First-principles data

Q: What does DFT-HSE06 give for W on the Zr site (W(Zr)) (14-fold site) in zirconium silicide Zr₅Si₃ [Fmmm, no. 69] (1 in 20)?
A: The density of states within about 0.4 eV of the Fermi level is 0.697 states/eV per atom.

Q: What does r²SCAN+D3(BJ) give for the zirconium niobium carbide Zr₅NbC₆ [C2/m, no. 12]?
A: The density of states within about 0.4 eV of the Fermi level is 0.196 states/eV per atom.

Task: estimate the DFT-r2SCAN result for GaIn₃Zn₂Pd₈Sc₂ [Immm, no. 71].
Answer: density of states within about 0.4 eV of the Fermi level 0.371 states/eV per atom and energy of mixing from ScPd4ZnGa2 and ScPd4ZnIn2 in the Immm structure 6.412 meV/atom

Task: estimate the DFT-HSE06 result for C on the N site (C(N)) (next to 2 Ta, 3 Ti and 1 Zr) in zirconium titanium tantalum nitride ZrTi₂TaN₄ [P2/m, no. 10] (1 in 16).
Answer: density of states within about 0.4 eV of the Fermi level 0.297 states/eV per atom

Q: What does DFT-PBEsol give for LaY3Zn3Ga [R3m]?
A: The density of states within about 0.4 eV of the Fermi level is 0.851 states/eV per atom, the shear modulus (Hill average) is 32.03 GPa, the Young's modulus (Hill average) is 82.14 GPa, the highest zone-centre vibration of the computed cell is 156.0 cm⁻¹, the energy of mixing from La4Zn3Ga and Y4Zn3Ga in the R-3m structure is 18.41 meV/atom and the Poisson's ratio (Hill average) is 0.282.

Task: estimate the mBEEF result for the zirconium oxide Zr₃O [R3̄c, no. 167].
Answer: density of states within about 0.4 eV of the Fermi level 0.538 states/eV per atom

Q: What does DFT-PBEsol give for NbFe4Rh [F-43m]?
A: The density of states within about 0.4 eV of the Fermi level is 1.158 states/eV per atom, the spin polarisation near the Fermi level is -1.90 % and the largest spin moment on one atom is 1.675 μB.

Task: estimate the DFT-PBEsol result for a neutral Pd-site vacancy (v(Pd)) (site 2 of 5) in V-Pd-Ag compound VPd₁₂Ag₃ [P4/mmm, no. 123] (32-atom cell).
Answer: density of states within about 0.4 eV of the Fermi level 1.007 states/eV per atom

Task: estimate the HSEsol result for Pb on the As site (Pb(As)) (site 3 of 3) in calcium titanium nickel arsenide Ca₂TiNi₃As₄ [C222, no. 21] (1 in 12) (remark: doubtful: the average over energy may be far from the value at the Fermi level itself, and can even change the other way).
Answer: density of states within about 0.4 eV of the Fermi level 0.282 states/eV per atom

Task: estimate the DFT-r2SCAN result for Mg on the W site (Mg(W)) in orthorhombic WP₂ (1 in 12).
Answer: density of states within about 0.4 eV of the Fermi level 0.207 states/eV per atom

Task: estimate the DFT-PBEsol result for Hf2Zr3C2N3 [Cm].
Answer: density of states within about 0.4 eV of the Fermi level 0.235 states/eV per atom

Task: estimate the DFT-HSE06 result for MgAg6Bi [P-6m2].
Answer: density of states within about 0.4 eV of the Fermi level 0.299 states/eV per atom

Task: estimate the DFT-HSE06 result for neutral antisite P on the Co sublattice (P(Co)) in rhodium cobalt phosphide RhCoP [P4/nmm, no. 129] (24-atom cell).
Answer: density of states within about 0.4 eV of the Fermi level 0.280 states/eV per atom

Task: estimate the MS-B86bl result for a neutral Na-site vacancy (V(Na)) in sodium molybdenum chloride NaMoCl₆ [R3̄, no. 148] (32-atom cell).
Answer: density of states within about 0.4 eV of the Fermi level 0.341 states/eV per atom, spin polarisation near the Fermi level 91.62 %, net spin moment of the cell 3 μB and largest spin moment on one atom 0.778 μB

Q: What does DFT-PBEsol give for TaNb7N4 [P3m1]?
A: The density of states within about 0.4 eV of the Fermi level is 0.405 states/eV per atom.

Task: estimate the DFT-HSE06 result for vanadium on the Cr site in Cr-Ga compound Cr₄Ga [I4/m, no. 87] (12.5% V) (remark: doubtful: the average over energy may be far from the value at the Fermi level itself, and can even change the other way).
Answer: density of states within about 0.4 eV of the Fermi level 0.441 states/eV per atom

Task: estimate the DFT-PBEsol result for Cu on the Ni site (Cu(Ni)) in nickel hafnium germanide Ni₂HfGe₂ [I4/mmm, no. 139] (10% Cu).
Answer: density of states within about 0.4 eV of the Fermi level 0.540 states/eV per atom

Q: What does DFT-PBEsol give for Ti5Al3 [Fmmm]?
A: The density of states within about 0.4 eV of the Fermi level is 1.106 states/eV per atom.

Task: estimate the r²SCAN+D3(BJ) result for Nb on the Pd site (Nb(Pd)) in Pd-In compound Pd₂In₃ [P3̄m1, no. 164] (5.56% Nb).
Answer: density of states within about 0.4 eV of the Fermi level 0.323 states/eV per atom

Q: What does DFT (LDA) give for As on the Se site (As(Se)) (site 3 of 3) in TiZr₂Se₃Te₃ [P3m1, no. 156] (1 in 12)?
A: The density of states within about 0.4 eV of the Fermi level is 0.321 states/eV per atom.

Q: What does r²SCAN+SOC give for a neutral Mg-on-Pd antisite in SrMg4Pd2 [P42/mnm] (28-atom cell)?
A: The density of states within about 0.4 eV of the Fermi level is 0.405 states/eV per atom.

Q: What does r²SCAN-L give for TiV2C2 [Immm]?
A: The density of states within about 0.4 eV of the Fermi level is 0.453 states/eV per atom.

Task: estimate the r²SCAN+SOC result for the hafnium palladium antimonide HfPdSb [Pnma, no. 62].
Answer: density of states within about 0.4 eV of the Fermi level 0.393 states/eV per atom

Task: estimate the MVS result for neutral antisite As on the Se sublattice (As(Se)) in Y₈As₄PSe₃ [R3̄m, no. 166] (32-atom cell).
Answer: density of states within about 0.4 eV of the Fermi level 0.244 states/eV per atom